{"compound": "Ce:Hf0.5Zr0.5O2 in the antipolar Pbca phase, 6.25 cation% Ce", "system": "on a (111) polar-phase template at -2% epitaxial strain, in its own energetically favored orientation, one Hf15Zr15Ce2O64 quasirandom configuration", "method": "LDA", "remark": "not checked against measurements", "calculated band gap (counting any defect levels) [eV]": 2.41}
{"compound": "Ni4LuB", "space_group": "#191", "system": "r2SCAN lattice parameters and atomic positions", "method": "r²SCAN+SOC", "ballistic conductance per area (across the (0001) plane) [×10¹⁵ S/m²]": 0.656, "ballistic conductance per area (across the (10-10) plane) [×10¹⁵ S/m²]": 0.358, "ballistic conductance per area (across the (11-20) plane) [×10¹⁵ S/m²]": 0.361, "ballistic conductance per area (across the (10-11) plane) [×10¹⁵ S/m²]": 0.503}
{"compound": "reaction CH2BrI⁺(g, rearranged) → CH2I⁺(g) + Br(g)", "method": "ωB97M-V//ωB97X-D3(BJ)", "remark": "not checked against measurements", "dissociation energy at 0 K [eV]": 1.58}
{"compound": "3C-SiC", "space_group": "F-43m", "system": "Sb on C's site, charge +1, no free-carrier scattering, 1e20 defects/cm³", "method": "PBEsol (partly with r²SCAN force constants) + T-matrix and Boltzmann transport", "remark": "the same calculation in r2SCAN missed its lab check on dopants that give free carriers", "mean phonon-defect scattering rate from the mass change alone (2 THz) [ns⁻¹]": 1.6, "mean phonon-defect scattering rate from the mass change alone (3 THz) [ns⁻¹]": 14, "mean phonon-defect scattering rate from the mass change alone (4 THz) [ns⁻¹]": 130, "mean phonon-defect scattering rate from the mass change alone (6 THz) [ns⁻¹]": 210, "mean phonon-defect scattering rate from the mass change alone (8 THz) [ns⁻¹]": 75, "mean phonon-defect scattering rate from the mass change alone (12 THz) [ns⁻¹]": 87}
{"compound": "bare Si(100) slab with p(2×2) dimer buckling", "system": "surface Si atom (bonded to 3 Si, and to C of the adsorbate; 0.4 Å below the adsorbate-free surface's top heavy atom; one of 2 alike) beside intact adsorbed MgCp2, surface coverage 0.85 nm⁻²", "method": "r²SCAN+rVV10", "remark": "partly dissociated, with a bond stretched by over 18%", "shortest bond length Si-Si [Å]": 2.35, "longest bond length Si-Si [Å]": 2.44, "bond length Si-C (to the adsorbate) [Å]": 2.05}
{"compound": "amorphous InGaZnO_x (In/Ga/Zn molar ratio 3/1/1)", "system": "O atom (bonded to 3 In and 1 Zn; 2.80 Å from the defect) at interstitial H (charge -1; as H on metal; nearest metals In at 1.8 Å, In at 2.2 Å, Ga at 2.9 Å, In at 3.0 Å and Zn at 3.7 Å)", "method": "r²SCAN", "remark": "not checked against measurements; a learned potential made the glass; usually not the lowest form at this charge; includes a lasting rearrangement of the glass; without the cell's charged background, about 0.2 eV higher per unit of positive charge; with the core hole its sign may differ", "initial-state O 1s binding-energy shift (relative to its element's mean in the defect-free film) [eV]": -0.13, "initial-state O 1s binding-energy shift (relative to the same atom without the defect) [eV]": -0.14}
{"compound": "bixbyite In2O3", "space_group": "Ia-3", "system": "Be on In's site, C2-symmetric In site, charge -1, Be relaxed off the site, no free-carrier scattering, 1e20 defects/cm³", "method": "HSE06 (partly with r²SCAN force constants) + T-matrix and Boltzmann transport", "remark": "the same calculation in r2SCAN missed its lab check on dopants that give free carriers", "lattice thermal conductivity at 300 K (with only the defect's mass change) [W/(m K)]": 12.2}
{"compound": "IrSi(011) slab with one N atom substituted at the Ir site 3.5 Å below its Si-terminated surface", "system": "b < a < c setting, N relaxes off-site", "method": "rev-vdW-DF2", "remark": "this method missed its lab check on pure metals; a whole plane shifted sideways, so it may depend on the slab's size", "substitution energy (N taken from gaseous NH3 minus 3/2 H2, Ir returned to solid Ir) [eV]": 2.39}
{"compound": "TiN(001)/amorphous Ta2O5/TiN(001) with an excess of 5.2 O atoms nm⁻²", "system": "model's 17 Ta atoms bonded to six O in the amorphous Ta2O5 in a stack", "method": "PBEsol on r²SCAN geometries", "remark": "atoms' shifts narrowly missed their lab check; one small model of the interface; the shift's zero is unsure by a few tenths of an eV", "mean initial-state Ta 4f binding-energy shift (relative to the mean line 3 to 5.5 Å from the metal in the amorphous Ta2O5) [eV]": 0.00, "lowest initial-state Ta 4f binding-energy shift (relative to the mean line 3 to 5.5 Å from the metal in the amorphous Ta2O5) [eV]": -0.38, "highest initial-state Ta 4f binding-energy shift (relative to the mean line 3 to 5.5 Å from the metal in the amorphous Ta2O5) [eV]": 0.84}
{"compound": "Ti in place of one Rh atom 3.7 Å below the Rh(100) surface", "method": "RPBE on rescaled rev-vdW-DF2 geometries", "remark": "the same calculation in rev-vdW-DF2 missed its lab check on pure metals", "substitution energy (Ti taken from solid Ti, Rh returned to solid Rh) [eV]": -2.17}
{"compound": "amorphous TiO2 with 4.1 OH per nm²", "system": "reaction BuPO3H2* → BuPO3H2 at a full inhibitor layer of butylphosphonic acid (bound by BuPO3H2 + OH* → PC4H10O3* + H2O; 3.4 per nm²), 1.46 nm² cell", "method": "optB88-vdW//r²SCAN+rVV10", "remark": "r2SCAN+rVV10 missed its lab check on layers' densities and losses; from a constrained structure, not a true saddle; one patch of a glass that a learned potential made", "activation barrier [eV]": 0.04}
{"compound": "GaN(0001) with an overlayer of Al2SiO5", "system": "Si atom (bonded to 4 O at 1.56 to 1.69 Å; 4.6 Å into the amorphous Al2SiO5 from the interface at the N face (000-1) of GaN) in a stack", "method": "PBEsol ΔSCF on HSE06 geometries", "remark": "atoms' shifts narrowly missed their lab check; one small model of the interface; the frozen core made Si's shifts 12% too large in test molecules", "core-level Si 2p binding-energy shift (relative to the mean line inside the amorphous Al2SiO5) [eV]": 0.10, "initial-state part of the Si 2p shift (relative to the mean line inside the amorphous Al2SiO5) [eV]": 0.04, "final-state (screening) part of the Si 2p shift (relative to the mean line inside the amorphous Al2SiO5) [eV]": 0.06}
{"compound": "sublimation Cu4(C3F5O2)4(s) → Cu4(C3F5O2)4(g) (C3F5O2 has SMILES O=C([O-])C(F)(F)C(F)(F)F)", "system": "molecular solid with P-1 symmetry, 2-formula-unit primitive cell, idealized ordered version of a disordered crystal", "method": "rev-vdW-DF2", "remark": "this method missed its lab check on differences between like compounds; probably too high, as the crystal has no thermal expansion or disorder; the crystal's bond lengths may be wrong, to judge by measurements; a very soft mode may overstate the entropy and pressure", "sublimation entropy at 298 K and 1 bar [J/(mol K)]": 301}
{"compound": "amorphous phase of InGaZnO4 (270 K/ps quench)", "system": "O atom (bonded to 4 Zn at 1.91 to 2.08 Å), no defects, quench #2", "method": "HSE06 on r²SCAN geometries", "remark": "such values missed their lab check; a learned potential made the glass", "quadrupole coupling C_Q of ¹⁷O [MHz]": 2.99}
{"compound": "oxygen vacancy near the a-HfO2/a-InGaZnO4 interface", "system": "3.7 Å deep in the a-HfO2 layer measured from interface 1, bonded to 4 Hf", "method": "HSE06", "remark": "one site in one model", "net spin moment (charge state +2) [μB]": 0.00, "shortest distance across the vacancy, Hf-Hf (charge state +2) [Å]": 3.35}
{"compound": "a-Al2O3 on a-In3GaZn2O8", "system": "O vacancy with added 2 H (charge +3; spin moment 1 μB; 1.9 Å into the amorphous In3GaZn2O8 from the interface; nearest its centre are O at 1.1 Å, H at 1.2 Å and H at 1.3 Å) in a stack", "method": "PBEsol on HSE06 geometries", "remark": "atoms' shifts narrowly missed their lab check; one small model of the interface; includes a wider rearrangement of the stack; the passivant doesn't stay bonded at the defect", "initial-state Zn 2p binding-energy shift caused by the defect (one atom 4.7 Å from the defect's centre) [eV]": 0.89}
{"compound": "the gas-phase dissociative ionization e⁻ + TaF3(NH2) → TaF3⁺ + NH2 + 2 e⁻", "method": "ωB97M-V//ωB97X-D3(BJ)", "remark": "not checked against measurements", "thermochemical threshold energy at 0 K [eV]": 11.95}
{"compound": "balanced reaction Mo(CH2CHCHCH2)3(g) + 3 CH3OH(g) ⟶ Mo(s) + 3 HCHO(g) + 6 C2H4(g)", "method": "CCSD(T) with measured sublimation enthalpies", "reaction enthalpy at 298 K [eV]": 2.38}
{"compound": "SiI2OCH(CH3)2 on the Si-terminated C49-TiSi2(021) surface (a < c < b)", "method": "optB88-vdW//rev-vdW-DF2", "remark": "the same calculation in rev-vdW-DF2 missed its lab check", "formation energy (against CH4(g), H2O(g), SiH4(g), HI(g) and H2(g)) [eV]": -1.61}
{"compound": "second intermediate in the aqueous cleavage of the Si-N bond of Si(NH2)3-NH2 (a cluster model of silicon nitride) by acid hydrolysis with H3O⁺", "system": "3 further explicit waters, etchant at 1 mol/L, associative path; at this point: adduct", "method": "ωB97M-V/SMD//B3LYP-D4", "Si-N Wiberg bond order (bond to the leaving group)": 0.43, "intrinsic atomic orbital charge on the central Si [e]": 1.74, "intrinsic atomic orbital charge on the leaving N [e]": -0.76, "Si-O Wiberg bond order (new bond)": 0.72}
{"compound": "ZrSi2 (zirconium disilicide)", "space_group": "#63", "system": "zirconium-on-silicon-site plus silicon monovacancy pair", "method": "r²SCAN + transition-state theory with r²SCAN vibrations", "remark": "this method missed its lab check on diffusion in compounds", "log10 of the defect's own diffusion coefficient in cm²/s at 300 °C (along c)": -19.4}
{"compound": "gas-phase ion-pair formation e⁻ + MoCp(OH) → Mo(OH)⁺ + Cp⁻ + e⁻", "method": "B2GP-PLYP-D3(BJ)//ωB97X-D3(BJ)", "remark": "not checked against measurements", "thermochemical threshold energy at 0 K [eV]": 9.98}
{"compound": "NH adsorbed on Co/Si-terminated CoSi(100)", "method": "optB88-vdW//rev-vdW-DF2", "remark": "the same calculation in rev-vdW-DF2 missed its lab check", "formation energy (against NH3(g) and H2(g)) [eV]": -0.19}
{"compound": "oxygen interstitial defect in amorphous In-Ga-Zn oxide of metal composition In:Ga:Zn = 2:3:1", "system": "site hosting a peroxide (O₂²⁻) unit at defect charge 0, one O lying 2.10 and 2.13 Å from two In atoms, the other 1.91 Å from Ga and 2.33 Å from In", "method": "HSE06", "remark": "a learned potential made the glass; not checked against measurements, and a related check on crystals missed; a single hole may be bound too weakly; one site in one model; a lower form of another sort isn't counted", "transition level below conduction band (0/-1) [eV]": 0.56, "transition level below conduction band (-1/-2) [eV]": 1.48, "transition level above valence band (0/-1) [eV]": 2.17, "transition level above valence band (-1/-2) [eV]": 1.25}